rev-vdW-DF2//r²SCAN+rVV10 run on otherwise clean Si(001)-2×1, strained by +1.5% in its plane, reaction H* + H* → H2(g) (recombinative desorption) at the two atoms of one dimer (Si-H and Si-H), 2.44 nm² cell (remark: not checked against measurements) finished: reaction energy ΔEr to the isolated products = 1.85 eV, surface reaction energy excluding product desorption = 1.79 eV, E_des of the gaseous product = 0.06 eV
rev-vdW-DF2 run on the reaction IrO(EtCp)* → Ir(EtCp)* + O* on Ir(211) (remark: this method puts whole depositions too far uphill) finished: reaction energy with each species adsorbed separately = -0.93 eV
optB88-vdW//rev-vdW-DF2 run on CH₃N(CH₂)CH₃* + O* -> CH₃N(CH)CH₃* + OH* on Ru (0001) (remark: not checked against measurements) finished: reaction energy with each species adsorbed separately = 0.49 eV
RPBE//rev-vdW-DF2 run on cleavage of hydrogen from surface-bound CH₂CHCHCH₂, with CH₂CHCHCH and H both staying adsorbed, on C54-TiSi₂(111) terminated by silicon (remark: not checked against measurements; the surface itself rearranges) finished: reaction energy with each species adsorbed separately = 0.50 eV
rev-vdW-DF2 run on reaction SiFCH₃* → CH₃* + SiF* on Si-terminated IrSi(011) (axes b < a < c) (remark: not checked against measurements) finished: reaction energy with each species adsorbed separately = 0.14 eV
RPBE//rev-vdW-DF2 run on the reaction CHOH* → HCO* + H* on Al/Co-terminated CoAl(110) (remark: not checked against measurements) finished: reaction energy with each species adsorbed separately = -0.99 eV
r²SCAN+rVV10 run on bare W(110), reaction HfCl4 → HfCl3* + Cl* at a full inhibitor layer of CF3COOH (bound by CF3COOH → C2OF3* + O* + ½ H2; 3.4 per nm²), less one molecule per cell,, 1.48 nm² cell (remark: not checked against measurements) finished: reaction energy to the adsorbed products, relative to the separated reactants = -2.15 eV
rev-vdW-DF2 on r²SCAN+rVV10 geometries run on amorphous SiCN:H dielectric whose H atomic fraction is 39% (represented by Si₃₆N₂₂C₂₈H₅₄), reaction Si-N + CH3OH → Si-OCH3 + H-N of one molecule with one Si-N bond, avg. over 3 typical bond sites (remark: the same calculation in r2SCAN+rVV10 missed its lab check on reaction energies; the glass is a bond-switching model; at some sites the attacked bond doesn't fully break) finished: product-state energy with the free molecule plus empty glass as the zero of energy (negative = more stable) = 1.00 eV